First-principles data

rev-vdW-DF2 on r2SCAN+rVV10 geometries run on hydrogenated amorphous silicon carbonitride (a-SiCN:H, 39 at.% H, Si36N22C28H54 cell), reaction Si-H + HBr → Si-Br + H2 of one molecule with one Si-H bond, at one 1.49 Å bond picked as typical, with the attacked Si bonded to 2 H and 2 C, and the leaving H to 1 Si (remark: not checked against measurements; the glass is a bond-switching model) finished: energy of the molecule beside the bond before it reacts (relative to the free gas and the empty glass) = -0.36 eV
r2SCAN on r2SCAN+rVV10 geometries run on porous organosilicate glass (SiCOH) with a CH3:Si ratio of 2:3 (Si27C18O45H54 model), reaction Si-CH3 + HF → Si-F + CH4 of one molecule with one Si-CH3 bond, at one 1.84 Å bond picked as typical, with the attacked Si bonded to 3 O and 1 C, and the leaving C to 3 H and 1 Si at angles of 110°, 111° and 112° to the bond (remark: not checked against measurements; the glass is a bond-switching model) finished: energy of the molecule beside the bond before it reacts (relative to the free gas and the empty glass) = -0.41 eV